crystal & case & method & length of the new Hf-O bond in the product [Å] \\
\hline
α-cristobalite SiO2(101) with 4.9 single silanols per nm² & reaction O-HfI3* + H2O → O-HfI2(OH)* + HI (co-reactant's ligand exchange; following O-H* + HfI4 → O-HfI3* + HI; the grafted Hf is bonded to one O and one OH of the surface), 1.63 nm² cell & r2SCAN+rVV10 & 1.97 \\
hydroxylated monoclinic HfO2(-111), with 2.3 terminal OH and 2.3 bridging OH per nm² & reaction O-H* + HfCp(NMe2)3 → O-Hf(NMe2)3* + CpH (first ligand exchange), 1.31 nm² cell & r2SCAN+rVV10 & 1.92 \\